Relaxed structures from a DFT study of Nb on B's site in Al7BN8 (Cm)

They can include metastable forms and reference structures, such as a clean host or a free molecule. Learned potentials proposed many of the starting structures, and made any amorphous part.

A periodic cell (Al42B5N48Nb, charge -1, atomic moments summing to 0.8 μB), relaxed in r2SCAN with forces of up to 0.14 eV/Å left:
96
Lattice="9.7657 0 0.0055 4.8829 -9.1373 0.0027 -0.0177 0 -10.5579" pbc="T T T"
Al 0.004 -0.001 -10.551
Al 4.996 -6.075 -10.54
N 12.895 -6.083 -10.54
N 8.012 -3.055 -10.542
Al 9.879 -3.064 -10.538
N 3.129 -0.001 -10.531
Al 5.008 0 -10.54
Al 7.349 -7.595 -9.698
N 10.43 -7.589 -9.695
Al 12.284 -7.59 -9.666
Al 2.468 -1.546 -9.701
N 5.547 -1.548 -9.698
Al 7.4 -1.55 -9.669
N 5.467 -7.621 -9.643
Al 2.482 -4.61 -9.638
N 10.364 -4.604 -9.625
N 5.482 -4.534 -9.628
Al 7.367 -4.53 -9.635
N 10.352 -1.518 -9.641
N 8.098 -7.265 -8.047
N 3.217 -1.874 -8.049
Al 4.904 -7.616 -7.855
Al 9.929 -7.527 -7.921
Al 4.938 -4.589 -7.852
Al 5.047 -1.609 -7.923
Al 9.787 -1.524 -7.854
N 12.747 -7.495 -7.801
N 3.033 -4.789 -7.792
Al 9.821 -4.55 -7.849
N 7.917 -4.351 -7.788
N 7.863 -1.644 -7.804
Nb 2.858 -0.001 -7.112
N 5.538 -6.1 -6.997
N 10.615 -6.059 -6.989
B 12.221 -6.097 -7.001
Al 7.375 -5.966 -6.994
Al 2.492 -3.174 -6.998
N 5.731 -3.079 -6.993
B 7.339 -3.041 -7.005
N 10.42 -3.039 -6.994
N 0.571 -0.001 -7
N 5.432 0.001 -7.007
Al 7.344 -0.001 -6.973
N 12.758 -6.097 -5.388
N 7.876 -3.041 -5.391
Al 4.882 -6.097 -5.278
N 7.997 -6.099 -5.252
Al 9.883 -6.095 -5.255
N 3.115 -3.04 -5.256
Al 5.001 -3.043 -5.258
Al 9.764 -3.041 -5.275
Al 0.081 0 -5.242
Al 4.882 -0.001 -5.185
N 7.956 -0.001 -5.229
N 3.047 -0.001 -4.915
Al 2.496 -4.552 -4.372
N 5.498 -4.594 -4.364
Al 7.378 -4.586 -4.369
N 10.381 -4.544 -4.361
N 5.468 -7.583 -4.334
N 10.401 -7.608 -4.337
Al 12.263 -7.635 -4.347
Al 7.349 -7.546 -4.253
Al 2.467 -1.593 -4.257
N 10.352 -1.555 -4.332
N 5.519 -1.53 -4.339
Al 7.381 -1.504 -4.348
Al 4.949 -7.622 -2.56
Al 9.839 -7.591 -2.569
Al 4.957 -4.562 -2.588
Al 9.839 -4.575 -2.585
Al 4.956 -1.547 -2.572
Al 9.834 -1.516 -2.557
N 12.806 -7.743 -2.501
N 7.924 -7.434 -2.452
N 7.926 -4.676 -2.538
N 3.045 -4.465 -2.54
N 3.04 -1.706 -2.456
N 7.925 -1.397 -2.503
N 5.701 -6.08 -1.734
B 7.354 -6.073 -1.702
N 10.431 -6.078 -1.714
Al 12.268 -6.09 -1.701
B 2.472 -3.067 -1.706
N 5.549 -3.06 -1.716
N 10.585 -3.057 -1.731
Al 7.387 -3.05 -1.704
N 0.674 0 -1.715
Al 2.517 -0.001 -1.712
N 5.704 0 -1.747
B 7.347 -0.001 -1.721
N 7.859 -6.051 -0.163
N 2.977 -3.09 -0.167
N 7.897 -0.001 -0.137
Al 9.761 -6.093 -0.001
Al 4.878 -3.045 -0.004

A periodic cell (Al42B5N48Nb, charge -1, atomic moments summing to 2 μB), relaxed in r2SCAN with forces of up to 0.36 eV/Å left:
96
Lattice="9.7657 0 0.0055 4.8829 -9.1373 0.0027 -0.0177 0 -10.5579" pbc="T T T"
Al 0.006 0 -10.554
Al 5.003 -6.076 -10.539
N 12.899 -6.082 -10.537
N 8.016 -3.058 -10.54
Al 9.885 -3.063 -10.534
Al 5.015 -0.001 -10.549
Al 7.363 -7.632 -9.679
N 10.429 -7.594 -9.69
Al 12.281 -7.588 -9.672
Al 7.397 -1.553 -9.676
Al 2.48 -1.511 -9.685
N 5.545 -1.545 -9.694
N 5.466 -7.624 -9.639
Al 2.482 -4.605 -9.641
N 10.361 -4.606 -9.621
N 5.479 -4.533 -9.624
Al 7.365 -4.537 -9.638
N 10.35 -1.514 -9.637
N 8.1 -7.226 -8.051
N 3.216 -1.911 -8.054
Al 4.893 -7.603 -7.857
Al 9.912 -7.524 -7.921
Al 4.931 -4.586 -7.851
Al 5.031 -1.617 -7.924
Al 9.775 -1.538 -7.855
N 12.733 -7.504 -7.801
N 3.027 -4.8 -7.791
Al 9.813 -4.555 -7.848
N 7.91 -4.34 -7.787
N 7.848 -1.637 -7.805
Nb 2.753 -0.001 -7.147
N 5.533 -6.095 -6.994
N 10.612 -6.062 -6.987
B 12.218 -6.103 -7
Al 7.372 -5.956 -6.992
Al 2.489 -3.186 -6.996
N 5.728 -3.078 -6.991
B 7.336 -3.038 -7.003
N 10.416 -3.045 -6.992
N 0.528 -0.002 -6.995
N 5.393 -0.002 -6.998
Al 7.326 -0.002 -6.969
N 12.759 -6.1 -5.384
N 7.877 -3.038 -5.387
Al 4.881 -6.097 -5.274
N 7.997 -6.091 -5.251
Al 9.882 -6.091 -5.253
N 3.114 -3.046 -5.255
Al 4.999 -3.047 -5.257
Al 9.765 -3.04 -5.272
Al 0.056 0 -5.23
Al 4.911 0.001 -5.164
N 7.936 -0.001 -5.226
N 7.958 -9.135 -4.931
Al 2.495 -4.555 -4.367
N 5.497 -4.595 -4.36
Al 7.378 -4.582 -4.364
N 10.38 -4.542 -4.357
N 5.472 -7.588 -4.335
N 10.405 -7.601 -4.329
Al 12.265 -7.627 -4.338
Al 7.357 -7.544 -4.264
Al 2.474 -1.592 -4.267
N 5.522 -1.536 -4.332
Al 7.382 -1.511 -4.341
N 10.355 -1.549 -4.332
Al 4.949 -7.62 -2.557
Al 9.836 -7.586 -2.564
Al 4.953 -4.564 -2.583
Al 9.836 -4.573 -2.58
Al 4.953 -1.552 -2.567
Al 9.833 -1.517 -2.555
N 12.806 -7.744 -2.499
N 7.92 -7.43 -2.465
N 7.924 -4.674 -2.536
N 3.041 -4.465 -2.539
N 3.036 -1.709 -2.469
N 7.925 -1.397 -2.501
N 5.709 0 -1.754
N 5.702 -6.082 -1.736
B 7.355 -6.079 -1.701
N 10.43 -6.076 -1.709
Al 12.269 -6.089 -1.696
B 2.471 -3.063 -1.704
N 5.546 -3.062 -1.711
Al 7.384 -3.051 -1.698
N 10.585 -3.054 -1.732
N 0.674 0.001 -1.719
Al 2.515 0 -1.728
B 7.347 -0.002 -1.721
N 7.854 -6.063 -0.164
N 2.97 -3.078 -0.168
N 7.899 -0.002 -0.137
Al 9.754 -6.097 0.004
Al 4.87 -3.043 0.001
N 3.165 -0.001 -0.019

A periodic cell (Al42B5N48Nb, charge +1, atomic moments summing to 0.8 μB), relaxed in r2SCAN with forces of up to 0.18 eV/Å left:
96
Lattice="9.7657 0 0.0055 4.8829 -9.1373 0.0027 -0.0177 0 -10.5579" pbc="T T T"
Al -0.008 -0.002 -10.557
Al 4.998 -6.078 -10.544
N 12.899 -6.092 -10.54
Al 9.884 -3.059 -10.539
N 8.019 -3.046 -10.544
N 3.115 -0.003 -10.512
Al 5.003 -0.001 -10.544
Al 7.352 -7.573 -9.749
N 10.402 -7.585 -9.682
Al 12.264 -7.59 -9.683
Al 2.474 -1.568 -9.733
N 5.521 -1.551 -9.684
Al 7.382 -1.55 -9.684
N 5.477 -7.631 -9.632
Al 2.485 -4.62 -9.648
N 10.37 -4.598 -9.625
N 5.488 -4.54 -9.628
Al 7.368 -4.518 -9.648
N 10.363 -1.506 -9.627
N 8.03 -7.439 -7.998
N 3.157 -1.698 -7.983
Al 4.871 -7.578 -7.867
Al 9.931 -7.526 -7.913
Al 4.94 -4.592 -7.86
Al 9.825 -4.54 -7.856
Al 5.044 -1.61 -7.915
Al 9.762 -1.552 -7.863
N 12.726 -7.503 -7.806
N 3.031 -4.763 -7.798
N 7.917 -4.377 -7.797
N 7.846 -1.637 -7.807
N 5.498 -9.129 -7.001
Nb 7.587 -9.115 -6.967
N 10.256 -9.136 -6.99
N 5.538 -6.102 -7.001
N 10.598 -6.056 -6.994
B 12.215 -6.087 -6.993
Al 7.373 -5.982 -6.998
Al 2.492 -3.15 -6.999
N 5.718 -3.08 -6.997
B 7.333 -3.051 -6.996
N 10.421 -3.031 -6.995
Al 7.32 -0.002 -6.978
N 12.757 -6.098 -5.4
N 7.873 -3.046 -5.402
Al 4.884 -6.097 -5.277
N 8.003 -6.11 -5.264
Al 9.888 -6.088 -5.25
Al 5.006 -3.054 -5.253
N 3.121 -3.039 -5.263
Al 9.765 -3.043 -5.274
Al 4.924 -9.135 -5.214
Al 4.969 -0.002 -5.155
N 7.936 -0.002 -5.242
N 3.058 -0.014 -5.038
Al 2.497 -4.554 -4.373
N 5.5 -4.601 -4.365
Al 7.38 -4.591 -4.37
N 10.382 -4.54 -4.363
N 5.482 -7.595 -4.34
N 10.398 -7.605 -4.326
Al 12.265 -7.624 -4.341
N 5.517 -1.535 -4.329
Al 7.383 -1.518 -4.343
N 10.36 -1.543 -4.339
Al 7.358 -7.524 -4.247
Al 2.47 -1.627 -4.249
Al 4.949 -7.625 -2.555
Al 9.848 -7.589 -2.552
Al 4.962 -4.564 -2.586
Al 9.844 -4.575 -2.584
Al 4.965 -1.552 -2.555
Al 9.832 -1.515 -2.553
N 12.807 -7.745 -2.509
N 7.93 -7.461 -2.461
N 7.928 -4.689 -2.54
N 3.046 -4.455 -2.541
N 3.046 -1.685 -2.464
N 7.926 -1.398 -2.51
N 5.712 -6.087 -1.737
B 7.352 -6.065 -1.713
N 10.439 -6.075 -1.715
Al 12.275 -6.088 -1.704
B 2.469 -3.077 -1.714
N 5.556 -3.064 -1.716
Al 7.392 -3.054 -1.706
N 10.595 -3.051 -1.733
N 0.674 -0.001 -1.711
Al 2.512 -0.006 -1.696
N 5.706 0 -1.743
B 7.345 -0.003 -1.722
N 7.871 -6.043 -0.16
N 2.988 -3.095 -0.159
N 7.886 -0.002 -0.135
Al 9.772 -6.079 -0.01
Al 4.888 -3.058 -0.011

A periodic cell (Al105B14N120Nb, charge +2), relaxed in r2SCAN with forces of up to 0.11 eV/Å left:
240
Lattice="9.7746 -9.1373 5.2844 -9.7746 -9.1373 -5.2844 4.8652 -9.1373 -10.5552" pbc="T T T"
N -1.765 -19.924 -13.218
Al -4.909 -16.672 -13.174
N -1.765 -16.626 -13.218
Al 0.059 -22.89 -13.135
Al 0.059 -13.659 -13.135
N 0.817 -21.362 -12.27
Nb -2.279 -18.275 -12.292
N 0.511 -18.275 -12.263
N -4.237 -15.228 -12.273
N 0.817 -15.187 -12.27
Al -2.407 -15.086 -12.249
N 2.968 -21.332 -10.668
N 2.968 -15.217 -10.667
N -1.922 -12.178 -10.679
Al -4.914 -15.226 -10.551
Al -0.024 -12.173 -10.551
Al 4.857 -9.137 -10.553
N 3.119 -24.372 -10.524
Al 0.123 -21.338 -10.516
Al 4.865 -21.324 -10.547
N 3.079 -18.275 -10.528
N -1.766 -15.236 -10.532
Al 0.123 -15.211 -10.515
Al 4.865 -15.226 -10.547
N 3.119 -12.177 -10.524
N -1.831 -18.275 -10.392
Al 0.099 -18.275 -10.441
Al 2.454 -10.69 -9.651
N 5.494 -25.91 -9.629
Al 2.476 -22.885 -9.633
N 5.487 -22.821 -9.627
N 0.625 -19.806 -9.602
Al 2.507 -19.787 -9.618
N 5.465 -19.82 -9.629
Al 2.508 -16.763 -9.618
N -4.281 -16.729 -9.627
N 0.625 -16.744 -9.602
N 5.465 -16.729 -9.628
N -4.278 -13.739 -9.641
Al -2.399 -13.718 -9.631
N 0.594 -13.667 -9.624
Al 2.476 -13.665 -9.633
N 5.487 -13.728 -9.627
N 0.586 -10.681 -9.63
N 5.494 -10.64 -9.629
Al -2.412 -16.645 -9.52
Al 4.937 -22.837 -7.852
Al -4.822 -13.701 -7.862
Al 4.937 -13.713 -7.852
Al -4.817 -10.676 -7.867
Al 4.866 -10.74 -7.889
Al 0.053 -10.648 -7.853
N 3.026 -22.972 -7.791
N 7.917 -22.655 -7.801
N 7.905 -19.91 -7.794
Al 0.077 -19.819 -7.818
Al 4.944 -19.782 -7.844
Al 9.825 -19.799 -7.847
N 3.03 -19.675 -7.782
N 3.03 -16.875 -7.782
Al 4.944 -16.768 -7.844
Al 9.825 -16.751 -7.847
Al 0.078 -16.731 -7.818
N 7.905 -16.64 -7.794
N 7.917 -13.895 -7.802
N -1.854 -13.835 -7.792
Al 0.061 -13.714 -7.843
N 3.026 -13.577 -7.79
N -6.735 -10.792 -7.802
N 2.996 -10.791 -7.801
N -1.86 -10.535 -7.799
N 2.996 -7.484 -7.801
N -1.843 -16.609 -7.739
N 0.655 -21.333 -6.974
Al 2.493 -21.324 -6.967
N 5.696 -21.315 -7.008
B 7.327 -21.286 -6.996
N 10.42 -21.304 -6.978
N 0.815 -18.275 -7.001
B 2.448 -18.275 -6.98
N 5.53 -18.275 -6.984
Al 7.367 -18.275 -6.972
N 10.581 -18.275 -7
B 7.327 -15.264 -6.996
N -4.07 -15.229 -7.008
B -2.437 -15.221 -6.962
N 0.655 -15.217 -6.974
Al 2.493 -15.226 -6.966
N 5.696 -15.234 -7.008
N 10.42 -15.246 -6.978
Al 7.368 -12.327 -6.965
B -7.318 -12.205 -7.025
N -4.229 -12.19 -7.008
Al -2.391 -12.184 -6.985
N 0.806 -12.181 -7.006
B 2.425 -12.188 -6.99
N 5.537 -12.185 -6.989
N -4.071 -9.137 -7.027
B -2.44 -9.137 -7.009
N 0.641 -9.137 -6.99
Al 2.472 -9.138 -6.978
N 5.544 -9.137 -7.008
N 2.971 -18.275 -5.39
N 12.739 -18.275 -5.38
N -1.914 -15.224 -5.378
N 7.853 -15.234 -5.395
N -6.78 -12.223 -5.444
N 2.965 -12.173 -5.397
N -1.909 -9.137 -5.409
N 2.965 -6.101 -5.397
Al 4.871 -18.275 -5.27
Al -0.012 -15.226 -5.261
Al 9.75 -15.239 -5.267
Al -4.879 -12.202 -5.298
N -1.757 -12.194 -5.258
Al 0.115 -12.19 -5.252
Al 4.86 -12.185 -5.267
N -6.633 -9.137 -5.251
Al -4.74 -9.138 -5.276
Al -0.016 -9.137 -5.277
Al 0.114 -6.085 -5.252
N 3.133 -21.326 -5.246
Al 5.007 -21.319 -5.249
Al 0.124 -18.275 -5.239
N 8.005 -18.275 -5.249
Al 9.876 -18.275 -5.249
N 3.133 -15.223 -5.246
Al 5.007 -15.23 -5.249
N 8.008 -12.176 -5.248
N 3.082 -9.137 -5.238
Al 4.921 -9.137 -5.173
Al -7.28 -10.695 -4.493
Al -7.279 -7.58 -4.493
Al 2.491 -19.833 -4.364
N 5.49 -19.773 -4.355
Al 7.368 -19.761 -4.358
N 5.49 -16.777 -4.355
Al 7.369 -16.788 -4.358
Al 2.491 -16.716 -4.363
Al 12.229 -16.722 -4.367
N -4.279 -13.683 -4.354
Al -2.394 -13.675 -4.356
Al 2.484 -13.735 -4.366
N 5.497 -13.673 -4.356
N -4.248 -10.691 -4.394
Al -2.368 -10.692 -4.393
Al 2.453 -10.635 -4.351
N -4.249 -7.584 -4.394
Al -2.369 -7.582 -4.393
Al 2.453 -7.639 -4.351
Al 2.484 -4.54 -4.365
N 0.611 -19.825 -4.349
Al -2.395 -16.784 -4.35
N 0.611 -16.725 -4.349
N 10.361 -16.731 -4.346
N 0.607 -13.728 -4.349
Al 7.376 -13.694 -4.347
N 10.368 -13.745 -4.339
N 5.493 -10.683 -4.343
N 0.577 -10.637 -4.346
N 0.577 -7.637 -4.346
N 0.607 -4.546 -4.349
Al 7.362 -10.767 -4.236
Al 0.075 -16.764 -2.574
Al 9.828 -16.764 -2.568
Al 4.957 -16.735 -2.582
Al 0.071 -13.693 -2.576
Al 4.952 -13.71 -2.578
Al 9.836 -13.698 -2.559
Al -4.679 -10.738 -2.622
Al 0.047 -10.669 -2.567
Al 4.936 -10.651 -2.552
Al 0.046 -7.606 -2.568
Al 4.936 -7.623 -2.552
Al -4.678 -7.538 -2.622
Al 0.071 -4.582 -2.576
N -1.841 -16.88 -2.51
N 7.915 -16.877 -2.515
N 3.039 -16.62 -2.518
N 3.034 -13.818 -2.529
N -1.845 -13.583 -2.511
N 7.92 -13.576 -2.508
N -1.894 -10.781 -2.515
N 7.931 -10.803 -2.454
N 3.025 -10.531 -2.519
N 3.025 -7.744 -2.52
N -1.894 -7.494 -2.515
N -1.846 -4.692 -2.51
N 3.034 -4.457 -2.529
N 0.668 -18.275 -1.703
Al 2.508 -18.274 -1.721
Al -2.381 -15.237 -1.697
N 0.825 -15.225 -1.735
B 2.457 -15.206 -1.74
N 5.545 -15.222 -1.724
Al 7.383 -15.228 -1.701
N 10.58 -15.231 -1.721
B 12.199 -15.224 -1.705
B -2.421 -12.216 -1.7
N 0.646 -12.178 -1.711
Al 2.489 -12.177 -1.703
N 5.705 -12.182 -1.724
B 7.338 -12.191 -1.678
Al -2.417 -9.137 -1.696
N 0.8 -9.137 -1.73
B 2.438 -9.137 -1.712
N 5.54 -9.137 -1.707
Al 7.382 -9.137 -1.662
B -2.422 -6.059 -1.7
N 0.646 -6.097 -1.711
Al 2.489 -6.098 -1.703
Al -2.381 -3.037 -1.697
N 0.825 -3.05 -1.735
N 2.994 -15.189 -0.159
N 7.861 -12.188 -0.094
N 2.972 -9.137 -0.122
Al 0.123 -15.217 0.014
Al 4.896 -15.21 -0.014
N 8.018 -15.218 0.026
N 3.133 -12.167 0.02
Al 5.011 -12.176 0.032
Al 9.762 -12.186 0.024
Al 0.113 -9.137 0.027
Al 4.875 -9.137 0.014
N 3.133 -6.108 0.019
Al 5.011 -6.099 0.031
Al 0.123 -3.057 0.014
N 8.022 -9.137 0.051
N 5.496 -13.728 0.931
Al 7.38 -13.737 0.929
Al 2.502 -13.65 0.905
Al 2.487 -10.683 0.916
N 5.498 -10.632 0.931
Al 7.379 -10.627 0.935
Al 2.487 -7.592 0.916
N 5.498 -7.643 0.931
Al 2.501 -4.625 0.905
Al 9.849 -10.648 2.711
N 7.934 -10.532 2.775
B 7.345 -9.137 3.569

A periodic cell (Al105B14N120Nb, atomic moments summing to 1.5 μB), relaxed in r2SCAN:
240
Lattice="9.7746 -9.1373 5.2844 -9.7746 -9.1373 -5.2844 4.8652 -9.1373 -10.5552" pbc="T T T"
N -1.726 -20.078 -13.304
N -1.726 -16.472 -13.305
Al 0.047 -22.882 -13.128
Al -4.876 -16.719 -13.144
Al 0.047 -13.668 -13.127
N 0.834 -21.364 -12.27
Nb -2.117 -18.275 -12.307
N 0.479 -18.275 -12.272
N -4.248 -15.217 -12.275
N 0.834 -15.187 -12.27
Al -2.412 -15.095 -12.272
N 2.976 -21.331 -10.669
N 2.976 -15.219 -10.669
N -1.922 -12.177 -10.672
Al -4.911 -15.231 -10.557
N 3.112 -24.365 -10.528
Al 0.109 -21.324 -10.524
Al 4.867 -21.325 -10.548
N 3.077 -18.275 -10.538
N -1.776 -15.241 -10.535
Al 0.11 -15.227 -10.524
Al 4.867 -15.225 -10.547
Al -0.026 -12.177 -10.549
N 3.112 -12.185 -10.528
Al 4.864 -9.138 -10.543
Al 0.033 -18.275 -10.427
N -1.826 -18.275 -10.237
N 5.481 -25.903 -9.636
Al 2.472 -22.877 -9.637
N 5.488 -22.82 -9.63
N 0.633 -19.808 -9.602
Al 2.499 -19.784 -9.627
N 5.464 -19.818 -9.63
Al 2.499 -16.767 -9.627
N -4.302 -16.722 -9.62
N 0.633 -16.743 -9.602
N 5.465 -16.732 -9.63
N -4.282 -13.736 -9.641
Al -2.401 -13.729 -9.636
N 0.591 -13.676 -9.63
Al 2.473 -13.673 -9.637
N 5.487 -13.73 -9.629
N 0.591 -10.683 -9.633
Al 2.466 -10.696 -9.643
N 5.481 -10.647 -9.635
Al -2.426 -16.67 -9.521
Al 4.931 -22.844 -7.856
Al -4.821 -13.702 -7.863
Al 4.931 -13.706 -7.855
Al -4.819 -10.672 -7.864
Al 4.899 -10.693 -7.859
Al 0.065 -10.647 -7.853
N 3.02 -22.963 -7.798
N 7.904 -22.62 -7.787
N 7.904 -19.901 -7.795
Al 0.064 -19.824 -7.829
Al 4.941 -19.783 -7.845
Al 9.821 -19.799 -7.846
N 3.028 -19.672 -7.786
N 3.028 -16.879 -7.786
Al 4.941 -16.768 -7.845
Al 9.821 -16.751 -7.845
Al 0.064 -16.727 -7.829
N 7.904 -16.649 -7.795
N 7.904 -13.93 -7.787
N -1.854 -13.83 -7.795
Al 0.059 -13.716 -7.848
N 3.019 -13.588 -7.798
N -6.735 -10.785 -7.808
N 2.993 -10.813 -7.801
N -1.853 -10.534 -7.799
N 2.993 -7.462 -7.801
N -1.858 -16.584 -7.718
N 0.65 -21.332 -6.973
Al 2.489 -21.322 -6.97
N 5.687 -21.313 -7.011
B 7.332 -21.296 -7.011
N 10.417 -21.305 -6.978
N 0.803 -18.276 -7.005
B 2.443 -18.276 -6.989
N 5.528 -18.275 -6.983
Al 7.366 -18.275 -6.968
N 10.581 -18.275 -7
B 7.332 -15.254 -7.011
N -4.078 -15.23 -7.004
B -2.434 -15.236 -6.963
N 0.651 -15.219 -6.973
Al 2.49 -15.229 -6.97
N 5.688 -15.237 -7.011
N 10.417 -15.246 -6.979
Al 7.362 -12.318 -6.987
B -7.314 -12.215 -7.014
N -4.228 -12.189 -7.011
Al -2.389 -12.185 -6.985
N 0.802 -12.184 -7.009
B 2.428 -12.175 -7.002
N 5.526 -12.195 -6.99
N -4.069 -9.137 -7.025
B -2.43 -9.137 -7.008
N 0.666 -9.138 -6.996
Al 2.513 -9.138 -6.976
N 5.451 -9.137 -7.005
N -6.787 -12.228 -5.477
N 2.968 -18.275 -5.396
N 12.737 -18.275 -5.378
N -1.917 -15.219 -5.367
N 7.853 -15.236 -5.387
N 2.962 -12.176 -5.397
N -1.884 -9.137 -5.419
N 2.963 -6.099 -5.397
Al 5.008 -21.32 -5.252
Al 4.869 -18.275 -5.269
Al -0.016 -15.226 -5.26
Al 5.008 -15.23 -5.252
Al 9.748 -15.236 -5.265
Al -4.885 -12.189 -5.298
N -1.751 -12.193 -5.259
Al 0.12 -12.19 -5.254
Al 4.862 -12.181 -5.273
N 7.998 -12.172 -5.251
Al -4.745 -9.138 -5.265
Al 0.006 -9.138 -5.283
Al 0.12 -6.086 -5.254
N 3.131 -21.324 -5.249
Al 0.121 -18.275 -5.241
N 8.008 -18.275 -5.246
Al 9.88 -18.275 -5.247
N 3.131 -15.226 -5.249
N -6.639 -9.138 -5.239
N 3.076 -9.137 -5.223
Al 4.946 -9.137 -5.224
Al -7.285 -10.712 -4.469
Al -7.285 -7.563 -4.469
Al 2.49 -19.831 -4.363
N 5.492 -19.772 -4.355
Al 7.371 -19.765 -4.357
N 5.492 -16.778 -4.355
Al 7.371 -16.786 -4.356
Al 2.491 -16.719 -4.362
Al 12.24 -16.717 -4.358
N -4.289 -13.679 -4.351
Al -2.402 -13.666 -4.354
N 0.609 -13.73 -4.351
Al 2.487 -13.733 -4.37
N 5.492 -13.676 -4.357
Al 7.372 -13.684 -4.353
N -4.222 -10.69 -4.406
Al -2.36 -10.685 -4.394
N -4.223 -7.587 -4.407
Al -2.36 -7.59 -4.394
N 0.609 -4.546 -4.351
Al 2.487 -4.542 -4.37
N 0.608 -19.825 -4.349
Al -2.396 -16.782 -4.349
N 0.609 -16.725 -4.349
N 10.365 -16.73 -4.349
N 10.365 -13.737 -4.346
N 5.472 -10.69 -4.336
N 0.583 -10.64 -4.346
Al 2.464 -10.633 -4.349
N 0.583 -7.635 -4.346
Al 2.463 -7.642 -4.349
Al 7.348 -10.743 -4.237
Al 0.076 -16.763 -2.571
Al 9.84 -16.766 -2.568
Al 4.956 -16.739 -2.58
Al 0.07 -13.692 -2.578
Al 4.954 -13.709 -2.579
Al 9.833 -13.697 -2.565
Al -4.727 -10.758 -2.641
Al 0.043 -10.666 -2.569
Al 4.931 -10.648 -2.558
Al 0.043 -7.609 -2.568
Al 4.932 -7.626 -2.558
Al -4.727 -7.518 -2.641
Al 0.07 -4.584 -2.577
N -1.842 -16.88 -2.509
N 7.922 -16.879 -2.514
N 3.04 -16.627 -2.523
N 3.034 -13.812 -2.535
N -1.845 -13.583 -2.513
N 7.92 -13.582 -2.511
N -1.887 -10.772 -2.518
N 3.02 -10.53 -2.51
N 3.02 -7.745 -2.51
N -1.887 -7.504 -2.518
N -1.845 -4.692 -2.512
N 3.033 -4.463 -2.535
N 7.916 -10.829 -2.434
N 0.664 -18.275 -1.704
Al 2.506 -18.275 -1.706
Al -2.384 -15.234 -1.699
N 0.818 -15.221 -1.737
B 2.461 -15.198 -1.73
N 5.546 -15.223 -1.726
Al 7.385 -15.228 -1.701
N 10.577 -15.229 -1.725
B 12.203 -15.238 -1.717
B -2.428 -12.218 -1.698
N 0.647 -12.177 -1.713
Al 2.489 -12.176 -1.702
N 5.696 -12.181 -1.72
B 7.34 -12.177 -1.679
Al -2.456 -9.138 -1.7
N 0.804 -9.138 -1.729
B 2.441 -9.137 -1.71
N 5.538 -9.137 -1.704
Al 7.378 -9.138 -1.67
B -2.428 -6.057 -1.698
N 0.647 -6.098 -1.712
Al 2.489 -6.099 -1.702
N 0.817 -3.055 -1.737
Al -2.384 -3.041 -1.699
N 2.988 -15.185 -0.193
N 7.857 -12.193 -0.083
N 2.972 -9.137 -0.116
Al 0.119 -15.22 0.019
Al 4.89 -15.224 -0.013
N 8.024 -15.22 0.025
N 3.128 -12.17 0.024
Al 5.005 -12.179 0.032
Al 9.758 -12.188 0.024
Al 0.104 -9.138 0.021
Al 4.874 -9.138 0.013
N 3.128 -6.105 0.024
Al 5.006 -6.096 0.032
Al 0.119 -3.055 0.02
N 8.018 -9.138 0.051
Al 2.501 -13.66 0.91
N 5.485 -13.733 0.934
Al 7.373 -13.746 0.93
Al 2.486 -10.683 0.918
N 5.496 -10.633 0.933
Al 7.378 -10.63 0.935
Al 2.486 -7.592 0.918
N 5.496 -7.642 0.933
Al 2.5 -4.615 0.91
Al 9.85 -10.65 2.714
N 7.932 -10.533 2.775
B 7.346 -9.138 3.576
